orthorhombic LaGa4Al2 (Immm) was studied in r2SCAN, where its avg. Bader vol. (La) equals 22.8 Å³, its avg. Bader vol. (Ga) equals 23.2 Å³ and its avg. Bader vol. (Al) equals 13.3 Å³. LiPtBe4 (F-43m) was studied in r2SCAN, where its avg. Bader vol. (Li) equals 2.8 Å³, its avg. Bader vol. (Pt) equals 30.7 Å³ and its avg. Bader vol. (Be) equals 2.6 Å³. Within r2SCAN, rhombohedral Ca3Ag8Bi (R3m) is found to have an avg. Bader vol. (Ca) of 14.9 Å³, an avg. Bader vol. (Ag) of 23.0 Å³ and an avg. Bader vol. (Bi) of 32.5 Å³. Ti2NbRh2Al5 (P4/mbm) was studied in r2SCAN, where its avg. Bader vol. (Ti) equals 11.3 Å³, its avg. Bader vol. (Nb) equals 20.3 Å³, its avg. Bader vol. (Rh) equals 28.4 Å³ and its avg. Bader vol. (Al) equals 11.3 Å³. Ca5Rh19P12 (P-62m) was studied in r2SCAN, where its avg. Bader vol. (Ca) equals 12.0 Å³, its avg. Bader vol. (Rh) equals 16.0 Å³ and its avg. Bader vol. (P) equals 14.4 Å³. Within r2SCAN, Ca3Rh2P3 (Cmcm) is found to have an avg. Bader vol. (Ca) of 13.6 Å³, an avg. Bader vol. (Rh) of 20.2 Å³ and an avg. Bader vol. (P) of 24.1 Å³. orthorhombic Sc6Ir5Ge (Immm) was studied in r2SCAN, where its avg. Bader vol. (Sc) equals 9.7 Å³, its avg. Bader vol. (Ir) equals 24.7 Å³ and its avg. Bader vol. (Ge) equals 21.4 Å³. orthorhombic CsFeO4 (Pnma) was studied in r2SCAN+U, where its avg. Bader vol. (Cs) equals 33.5 Å³, its avg. Bader vol. (Fe) equals 7.5 Å³ and its avg. Bader vol. (O) equals 17.9 Å³.